Computed values

r²SCAN predicts that interstitial As (As<sub>i</sub>) diffusion in GaP (path: the lowest for long-range travel, charge -1) (remark: a rival form or path lies close; not checked against measurements) has a migration barrier at a hydrostatic volumetric strain of -1.5% of 1.052 eV, a migration barrier at a hydrostatic volumetric strain of +1.5% of 1.063 eV, an E<sub>m</sub> at -2% biaxial (001) in-plane strain, most favourable orientation of 1.110 eV, an E<sub>m</sub> at +2% biaxial (001) in-plane strain, most favourable orientation of 1.110 eV, an E<sub>m</sub> under [110] uniaxial stress at -1% strain (most favourable orientation) of 0.993 eV and an E<sub>m</sub> under [110] uniaxial stress at +1% strain (most favourable orientation) of 1.072 eV.
transition-state theory on ωB97M-V//r2SCAN+rVV10 gives the reaction Mo(CO)6 → Mo(CO)5* + CO at a full inhibitor layer of butylamine (bound by BuNH2 + OH* → C4H10N* + H2O; 3.6 per nm²), less one molecule per cell, on amorphous Al<sub>2</sub>O<sub>3</sub> with 7.2 OH/nm² (supercell area 1.11 nm², p<sub>gas</sub> = 10 Pa) (remark: not checked against measurements; an unconfirmed saddle; one patch of a glass that a learned potential made; the separated products may be too high; the slab has a lower form; with estimated vibrations) a log10(net TOF / s⁻¹) at 150 °C, without competing reactions of -5.3, a log10(net TOF / s⁻¹) at 250 °C, without competing reactions of -4.3 and a log10(net TOF / s⁻¹) at 350 °C, without competing reactions of -3.6.
r2SCAN+rVV10 gives an O atom (bonded to C) of intact adsorbed Mo(CO)6 on hydroxylated monoclinic HfO<sub>2</sub> (-111) facet with 2.3 terminal OH and 2.3 μ-OH groups per nm² (coverage 0.76 × 10¹⁴ cm⁻²) (remark: a bond of the surface opens) a bond distance R(O–C) of 1.14 Å and a vertical offset Δz from the highest non-H atom of the pre-adsorption surface of 4.5 Å.
PBE0-D3(BJ)/SMD//B3LYP-D4 predicts that the aqueous cleavage of the Y-O bond of YF2(H2O)-OY(OH)2(H2O) (a cluster model of Y2O3) by HCl (3 further explicit waters, etchant at 1 mol/L, its parts already together, a path on which the metal first binds the new group) (remark: this method missed its lab check; in ωB97M-V/SMD it lies below a neighboring minimum, so is no barrier from that side; includes the metal's uptake of water; the metal may hold too few waters; forms with a further bridge, which can be much lower, were left out) has a relative free energy of TS2 at 25 °C (Y-O cleavage, separated reactants taken as zero) of -90.1 kJ mol⁻¹.
r2SCAN-D4/SMD//B3LYP-D4 with 12 explicit outer waters gives the association equilibrium [TiO(OH)<sub>4</sub>]²⁻ + C<sub>2</sub>H<sub>4</sub>O<sub>2</sub> ⇄ [TiO(C<sub>2</sub>H<sub>3</sub>O<sub>2</sub>)(OH)<sub>3</sub>(H<sub>2</sub>O)]²⁻ in aqueous medium (ligand, in any protonation state: acetate) (remark: not checked against measurements, and ωB97M-V/SMD's mean absolute error on binding constants is 1.8 log units) a log10(K<sub>eq</sub>) at T = 25 °C of 5.2.
PBEsol ΔSCF on r2SCAN+rVV10 geometries gives a C atom (in C9H9O3Ru; bonded to 3 C and Ru, and to Ru of the surface) of the adsorbed product of the step Ru(dmbd)(CO)3 → C9H9O3Ru* + H* (Ru(dmbd)(CO)3 dissociates at a C-H bond of one of the diene's methyls; dmbd = 2,3-dimethylbutadiene) on pristine Ru(0001) (coverage 0.99 × 10¹⁴ cm⁻²) (remark: not checked against measurements; the product may have lower forms) a core-level C 1s binding-energy shift (relative to C bonded to 3 C and Ru in gaseous Ru(dmbd)(CO)3, after adding the adsorbate-free surface's work function) of -0.84 eV.
HSE06 (partly with r2SCAN force constants) + T-matrix and Boltzmann transport gives Sb on C's site in 3C-SiC [F-43m] (charge +1, no free-carrier scattering, 1e20 defects/cm³) (remark: the same calculation in r2SCAN missed its lab check on dopants that give free carriers; the defect's scattering is probably a little low; may not be converged in the phonon mesh) a lattice thermal conductivity (T = 300 K, boundary mean free path Λ<sub>b</sub> = 20 nm) of 29.1 W/m·K, a lattice thermal conductivity (T = 300 K, boundary mean free path Λ<sub>b</sub> = 100 nm) of 61.3 W/m·K and a lattice thermal conductivity (T = 300 K, boundary mean free path Λ<sub>b</sub> = 1000 nm) of 95.2 W/m·K.
RPBE//r2SCAN+rVV10 predicts that the reaction O-MoOCl3* + H2O + H2O → O-MoOCl2(OH)* + HCl + H2O (co-reactant's ligand exchange; following O-H* + MoOCl4 → O-MoOCl3* + HCl; the grafted Mo is bonded to one O of the surface) on α-cristobalite SiO<sub>2</sub>(101) terminated by 4.9 non-geminal single silanol groups per nm² (slab model with a 1.63 nm² lateral cell) (remark: r2SCAN+rVV10 missed its lab check on barriers; a lower path may exist; no saddle was found) has a surface reaction barrier from the adsorbed reactant, E<sub>act</sub> of 0.74 eV.